Simulation summary

## hexagonal intermetallic LaRuZn(101̄0) (P6̄2m), slab thickness = 6.0 Å
r²SCAN+rVV10+SOC results
surface energy: 1.35 J/m²

## tetragonal hafnium cobalt phosphide Hf₄CoP(101) (P4/mcc), slab thickness = 4.0 Å
HSE06 results
remark: doubtful: it includes the strain energy of another functional's geometry
surface energy: 1.87 J/m²

## Nb5SiAs2 (I4/mcm), (101) surface, 11.4 Å film
PET-MAD-S 1.6 (machine-learned potential) results
surface energy: 1.89 J/m²

## hexagonal As1 La2 Ni2 P1(112̄0) (P6̄m2), slab thickness = 8.1 Å
GAM results
remark: doubtful: it includes the strain energy of another functional's geometry
surface energy: 0.93 J/m²

## CaCoMnGe2 (I-4m2), (100) surface, 5.9 Å film
PBEsol results
surface energy: 1.61 J/m²

## rhombohedral gold indium tin antimonide AuIn₂Sn₂Sb(112̄0) (R3̄m), slab thickness = 10.8 Å
r²SCAN results
surface energy: 0.29 J/m²

## tetragonal intermetallic AgCu₂Al₂(100) (P4/mbm), slab thickness = 7.1 Å
EAM (force field) results
surface energy: 1.21 J/m²

## monoclinic intermetallic La₅Ir₂Zn₅(100) (C2/m), slab thickness = 5.7 Å
HSE12s results
remark: doubtful: it includes the strain energy of another functional's geometry
surface energy: 0.89 J/m²

## monoclinic lanthanum silver oxide La₃AgO₆(110) (P2/m), slab thickness = 12.7 Å
r²SCAN results
surface energy: 0.76 J/m²

## tetragonal barium rhodium germanide BaRhGe₃(100) (I4mm), slab thickness = 6.8 Å
PBEsol results
surface energy: 0.93 J/m²

## monoclinic Bi3 Se2 Te1 Y6(010) (C2/m), slab thickness = 12.8 Å
HSE06 results
remark: doubtful: it includes the strain energy of another functional's geometry
surface energy: 0.95 J/m²

## orthorhombic Bi1 I1 Se1(010) (Pnma), slab thickness = 6.3 Å
PBEsol results
surface energy: 0.42 J/m²

## orthorhombic intermetallic TiIn(110) (Pmma), slab thickness = 10.2 Å
HSE06 results
remark: doubtful: it includes the strain energy of another functional's geometry
surface energy: 1.38 J/m²

## tetragonal intermetallic FeCoPt₄Ni₂(100) (I4/mmm), slab thickness = 5.7 Å
PBEsol results
surface energy: 2.56 J/m²

## HgZn3S3Te (P3m1), (11-20) surface, 10.0 Å film
PET-OMat-S (machine-learned potential) results
surface energy: 0.12 J/m²

## tetragonal intermetallic Co₄NiIn₅(110) (P4/mmm), slab thickness = 8.7 Å
HSE06 results
remark: doubtful: it includes the strain energy of another functional's geometry
surface energy: 0.41 J/m²

## tetragonal As1 Ca1 Ge1 Ru2(100) (I4mm), slab thickness = 8.4 Å
r²SCAN+rVV10 results
remark: doubtful: it includes the strain energy of another functional's geometry
surface energy: 1.93 J/m²

## HfNb2Si2 (P4/mbm), (101) surface, 10.8 Å film
WC results
remark: doubtful: it includes the strain energy of another functional's geometry
surface energy: 2.86 J/m²

## cubic Nb(111) (Fd3̄m), slab thickness = 6.6 Å
r²SCAN+SOC results
surface energy: 2.51 J/m²
experiment: Nb (Im-3m): mean surface energy = 2.1 J/m² (high temperature, printed temperature unit doubtful)

## orthorhombic strontium indium aluminum silicide Sr₃InAlSi₂(010) (Imm2), slab thickness = 4.8 Å
r²SCAN+SOC results
remark: doubtful: it includes the strain energy of another functional's geometry
surface energy: 0.77 J/m²

## tetragonal rubidium strontium tin telluride Rb₂SrSnTe₄(001) (I4̄2m), slab thickness = 8.0 Å
r²SCAN results
surface energy: 0.46 J/m²

## tetragonal intermetallic VPd₂Au₂(110) (I4/mmm), slab thickness = 7.8 Å
optB88-vdW results
remark: doubtful: it includes the strain energy of another functional's geometry
surface energy: 1.60 J/m²

## tetragonal K1 Li2 Sb1 Se4(100) (I4̄2m), slab thickness = 10.5 Å
LDA results
remark: doubtful: it includes the strain energy of another functional's geometry
surface energy: 0.37 J/m²

## tetragonal intermetallic Pd₅Au₄Bi(110) (P4/mmm), slab thickness = 9.5 Å
MS-B86bl results
remark: doubtful: it includes the strain energy of another functional's geometry
surface energy: 0.89 J/m²